Calculated properties

At the HSE level, a Moᵢ center in cubic zinc sulfide shows a shortest Mo–S bond length, q = +3 of 2.58 Å, a shortest Mo–Zn bond length, q = +2 of 2.56 Å, a shortest Mo–Zn bond length, q = +1 of 2.53 Å and a shortest Mo–Zn bond length, q = 0 of 2.52 Å. At the DD-r2SCAN level, the Sb_{Ge}-V_{Ge} complex in Ge (germanium) (charge-state-specific ground-state geometry) shows a relaxation volume (charge state -2, electron reservoir at the VBM) of -8.3 Å^3, a defect relaxation volume in charge state -2 at EF = E_CBM of -23.8 Å^3, a min. slope of formation energy vs. (001) biaxial tensile strain across orientational variants of the defect, q = -2, EF = VBM of 30 meV/%, a biaxial strain coefficient of the defect formation energy ((001) plane, tensile positive), highest value over all orientations, charge state -2, Fermi energy at the valence-band edge of 90 meV/%, a lowest slope of formation energy vs. tensile strain among defect orientations, uniaxial stress along [110], charge -2, Fermi level at the valence band maximum of 3 meV/% and a maximum strain derivative of the defect formation energy over orientations, uniaxial tension along [110], charge state -2, Fermi level at the VBM of 85 meV/%. At the HSE06 on r2SCAN+rVV10 geometries level, N-doped HfS₂ (P3̅m1), 2.08% N_S, 6.2×10²⁰ cm⁻³ (neutral dopants periodically arranged in the layered bulk, cell fixed to the undoped r2SCAN+rVV10 one, spin-orbit interaction omitted) (remark: not checked against measurements) shows a depth of the Fermi level below the VBM of 0.133 eV and a conduction band minimum relative to the Fermi level of 2.073 eV. At the HSE06 on r2SCAN+rVV10 geometries level, Hf₀.₅Zr₀.₅O₂:Lu (Pca2₁, 6.25% cation-site substitution, 1.56% of O sites vacant for charge balance) (film orientation (001), biaxial strain -2%, one Hf₁₅Zr₁₅Lu₂O₆₃ SQS, switching path: uniform, via tetragonal) shows a calculated band gap (at the transition state) of 5.4 eV. According to r²SCAN, N on O's site next to a vacancy of O in alpha-Al2O3 in R-3c (net spin 0 μB at charge +3 and 1 μB at charge +2, in a metastable form at charge +3) (remark: one vibration describes it poorly; one charge would lose its carrier to a band; such values missed their lab check) has an energy of the effective phonon mode at charge +3, 1D configuration coordinate for the +3/+2 transition of 56 meV, a mean number of phonons emitted (Huang–Rhys factor) on relaxing in charge state +2 from the charge +3 geometry of 88 and an energy of the effective phonon mode at charge +2, 1D configuration coordinate for the +3/+2 transition of 48 meV. According to transition-state theory on RPBE//r2SCAN+rVV10, the reaction O-SiHCl2* + H2O2 → O-SiCl2(OH)* + H2O (oxidant's insertion; following O-H* + SiHCl3 → O-SiHCl2* + HCl; the grafted Si is bonded to one O of the surface) on hydroxylated α-cristobalite SiO₂(101) (single silanols, 4.9 OH/nm²) (cell area 1.63 nm²) (remark: not checked against measurements; a lower path may exist) has a log10 of the reaction rate per free site (s⁻¹) from the gas phase at 1 Torr and 100 °C of -8.2, a log10 of the reaction rate per free site (s⁻¹) from the gas phase at 1 Torr and 200 °C of -6.3, a log10 of the reaction rate per free site (s⁻¹) from the gas phase at 1 Torr and 300 °C of -5.1, a log10 of the reaction rate per free site (s⁻¹) from the gas phase at 1 Torr and 400 °C of -4.2, a decadic logarithm of the unimolecular rate constant (s⁻¹) for reaction of the adsorbed complex at 100 °C of -0.1 and a decadic logarithm of the unimolecular rate constant (s⁻¹) for reaction of the adsorbed complex at 200 °C of 2.4. At the DD-r2SCAN level, the O_{P}-Si_{In} complex in InP (indium phosphide) (charge-state-specific ground-state geometry) shows a lowest eigenvalue of the elastic dipole tensor in charge state +2, with the Fermi level at the VBM (positive for lattice expansion) of -11.1 eV, a middle eigenvalue of the elastic dipole tensor, charge state +2, EF at the valence band maximum (positive for lattice expansion) of -3.4 eV and a maximum eigenvalue of the elastic dipole tensor Pij for q = +2 and EF = E_VBM (positive = expansive) of -1.6 eV. At the r²SCAN level, the S_{O}-V_{O} complex in β-gallium oxide in No. 12 (O sites: CN = 3 to Ga, d_avg = 1.91 Å, and CN = 4 to Ga, d_avg = 2.01 Å, M = 1 μB (q = +3), 0 μB (q = +2)) (remark: one charge is never the lowest (negative U); the same atoms are lower as another defect; the pair isn't bound at some charges; one charge would lose its carrier to a band; this method missed its lab check) shows a transition level ε(+3/+2) measured from the VBM of -0.27 eV and a transition level ε(+3/+2) measured down from the CBM of 3.30 eV. According to HSE, an Asᵢ center in 4H-silicon carbide (4H, charge state 0, 1 unpaired electron(s)) (remark: from a small supercell, whose images affect the defect strongly) has an on-site force constant of As along the softest direction of 25.0 eV/Å², an on-site force constant of As along the intermediate principal axis of 26.1 eV/Å² and an on-site spring constant k_max of arsenic in the direction of greatest stiffness of 26.6 eV/Å². According to r2SCAN with half a core hole, an O atom (neighbours Ga at 1.81 Å (which has 4 O), Zn at 1.93 Å (4 O), In at 2.04 Å (5 O)) in amorphous InGaZnO4 of low density (5.24 g/cm³) (defect-free, quenched sample 5, 1 eV broadening, energy scale calibrated to ZnO's measured peak) (remark: such values missed their lab check; a learned potential made the glass) has a leading-edge position of the O K-edge XAS at σ_abs = 0.25 Mb of 532.38 eV, an E_centroid (O K-edge XAS, 528–548 eV) of 539.15 eV, an O K-edge NEXAFS peak position (1st of 3) of 534.3 eV, a photon energy of O K-edge absorption peak 2 of 3 of 537.3 eV and an energy of the 3rd of 3 peaks in the O K-edge XAS spectrum of 540.6 eV. According to r2SCAN+rVV10//rev-vdW-DF2, RhCl₃* on Al/Rh-terminated RhAl(110) with Rh* preadsorbed at 15.8 nm⁻² (supercell area of 1.01 nm²) (remark: the same calculation in rev-vdW-DF2 missed its lab check on clean surfaces; the surface itself rearranges; it may split as it lands) has an energy of adsorption (negative = exothermic) of -5.70 eV. At the HISS level, Ga on Si's site near the interface of SiO2 on the polar faces of GaN (1.3 Å into the amorphous SiO2 from interface 2, the N face, (000-1), of GaN against SiO2, at a site bonded to 1 N + 3 O) (remark: one site in one model; a metastable level in HSE06; involves a charge at which the stack's own anions bond to each other; the same calculation in HSE06 missed its lab check) shows an Et − Ev (+1/0), GaN of 1.99 eV. At the BEEF-vdW on rev-vdW-DF2 geometries level, an ordered monolayer of the alkyne C20H38 (C-H* + R-C≡CH → C-CH=CHR*, R = octadecyl) on H-covered diamond(111) with one H per top C site (grafting density 3.65 molecules/nm², 1 per simulation cell) (remark: not checked against measurements) shows a SAM formation energy per molecule vs the unfunctionalized surface and gas-phase precursor (negative if exothermic) of -2.04 eV. At the level of a mean-field microkinetic model on r2SCAN+rVV10//rev-vdW-DF2 (worse than guessing on published processes), TiSi₂ grown by thermal ALD on Si-terminated C49 TiSi₂(021) (lattice axes ordered a < c < b) with the pulse sequence TiI₄ → SiCl₄ → H₂ (doses: 10 Pa for 2 s then 100 Pa for 10 s then 100 Pa for 10 s, with 5 s purges) (remark: this model missed its lab check; no growth of TiSi2; that may be false, as this functional puts deposition too far uphill) shows a net growth per cycle (GPC) of Si at 100 °C of 0.00 atoms/nm², a net growth per cycle (GPC) of Ti at 100 °C of 0.00 atoms/nm², a net growth per cycle (GPC) of Si at 200 °C of 0.00 atoms/nm², a net growth per cycle (GPC) of Ti at 200 °C of 0.00 atoms/nm², a net growth per cycle (GPC) of Si at 400 °C of -0.30 atoms/nm² and a net growth per cycle (GPC) of Ti at 400 °C of -0.15 atoms/nm². At the r2SCAN+rVV10 level, the reaction B-N + HBr → B-Br + H-N of one molecule with one B-N bond in trigonally bonded (sp²) a-BN (reactant complex, one representative bond of original length 1.48 Å between the attacked B (bound to 3 N) and the leaving N (bound to 3 B, at 105° and 108° to the bond)) (remark: the glass is a bond-switching model) shows a net Bader charge of the boron atom under attack of 2.27 e, an atoms-in-molecules (AIM) net charge of the leaving nitrogen of -2.28 e, a partial charge (Bader) on the molecule's Br of -0.19 e and an AIM charge on the hydrogen atom being transferred of 0.19 e. At the ωB97M-V/SMD//B3LYP-D4 with no outer waters level, the monocation [Bi(H₃SiO₄)(OH)(H₂O)₅]⁺ in water solution (distorted pentagonal bipyramidal, singlet, ligand bound by 1 O, protonated at O ×3; ligand, in any protonation state: silicate) shows a Bi IAO atomic charge of 1.75 e, an IAO fragment charge of the H₃SiO₄ ligand of -0.57 e, a mean IAO fragment charge per aquo ligand of 0.08 e, an IAO fragment charge of the hydroxido ligand of -0.57 e and an intrinsic atomic orbital (IAO) charge of the most positive hydrogen of 0.429 e. At the ωB97X-D3(BJ) level, the reactant complex of the gas-phase protolysis WO(NH2)F3 + NH3 → WO(NH2)2F2 + HF (singlet) shows a S − S(separated reactants) at 298 K and 1 bar of -149.4 J/(mol K) and a Hirshfeld fragment charge (first reactant) of -0.30 e. At the rev-vdW-DF2 level, CCHCHC adsorbed on the Pt(111) surface shows a smallest bond length between C of the adsorbate and Pt of the surface of 1.97 Å, a maximum C–C bond distance in the adsorbate of 1.48 Å and an adsorbate C–H bond length of 1.09 Å. At the optB88-vdW//rev-vdW-DF2 level, the N(CH₃)₂ ligand dissociation Al(N(CH₃)₂)3* → Al(N(CH₃)₂)2* + N(CH₃)₂* on the Al/Ni-terminated (110) surface of NiAl at a PF₃ precoverage of 3.7 nm⁻² (supercell area of 1.64 nm²) (remark: the same calculation in rev-vdW-DF2 missed its lab check on clean surfaces' barriers) shows a transition-state level on the energy profile, with the gas-phase reactant as zero of -0.70 eV and a ΔΔE_TS (covered − clean, each vs. gas phase) of 1.28 eV. According to r²SCAN, an O atom (bonded to 2 Ga and 1 Zn; 3.36 Å from the defect) at interstitial H (charge +1; as a hydroxyl; nearest metals Ga at 2.3 Å, Zn at 2.3 Å, Ga at 2.7 Å, Ga at 3.0 Å and Ga at 3.6 Å) in amorphous Ga-Zn oxide (Ga:Zn = 5:1) (remark: not checked against measurements; a learned potential made the glass; without the cell's charged background, about 0.2 eV higher per unit of positive charge; with the core hole its sign may differ) has an initial-state chemical shift of the O 1s binding energy from its mean in the defect-free film of 0.23 eV and an O 1s binding energy shift in the initial-state approximation, relative to the same atom without the defect of 0.37 eV. According to dielectric-dependent r2SCAN hybrid on r2SCAN geometries, Be interstitial at the (a+c)-type threading dislocation of mixed character in GaN (gallium nitride) in No. 186 (b = 1/3⟨11-23⟩, line direction [0001], slip plane (11̄00), lowest-energy core found, one defect every 10.4 Å along the line) (remark: the same calculation in r2SCAN missed its lab check in Si; may not be converged with the cell's size) has a segregation energy to the dislocation for charge state +2, sign chosen so that positive means attraction of 3.90 eV. At the PBEsol on r2SCAN+rVV10 geometries level, TiO₂:Ga,Li (rutile, 1 Ga_Ti + 1 Li_i in 16 f.u.) (energetically most favorable arrangement found, stress-free monoclinic cell (Cm), referred to ideal rutile axes with a ≤ b) (remark: not checked against measurements; the rutile cell can't hold a distortion that may lower it) shows an average Born effective charge of Ti along the a axis of 5.71 e, a ⟨Z*bb⟩ of Ti of 5.80 e, an average Born effective charge of Ti along the c axis of 7.22 e, an average Born effective charge of Ga along the a axis of 4.23 e, a ⟨Z*bb⟩ of Ga of 4.03 e and an average Born effective charge of Ga along the c axis of 4.05 e. According to HSE, a Ca_{Ga} center in GaAlSb₂ in No. 115 (ordered alloy, chemical potentials referenced to the elemental phases) (remark: not checked against measurements) has a formation energy with the Fermi level at midgap of 0.25 eV, a thermodynamically stable charge state at EF = E_VBM + Eg/2 of -1 e, a formation energy at the VBM for charge state 0 of 0.77 eV and a formation energy at the VBM for charge state -1 of 0.80 eV. According to r²SCAN, Ag segregated to the coincidence interface between Ru(0001) and N-terminated TaN(0001) in the WC structure (solute coverage 1 atom per 1.01 nm², 16:13 coincidence cell, 13.9° rotation, TaN strained 2.2% and 2.2%) (remark: not checked against measurements; an idealized interface, with no sites tried inside the TaN; the fracture surfaces are metastable) has a free-surface segregation energy of a substitutional solute in bulk ruthenium, segregated to the TaN fracture surface (negative if bound) of -1.34 eV.